DFT results

Within hybrid DFT (HSE06), missing O atom with S added, near the boundary of amorphous HfO2 on amorphous InGaZnO4 (5.7 Å from interface 1 on the amorphous HfO2 side) (remark: one site in one model; the passivant doesn't stay bonded at the defect; its depth differs with its charge; this method missed its lab check) is found to have an isotropic S-33 hyperfine coupling constant of the atom with the largest spin density, charge state +3 of 12.7 MHz.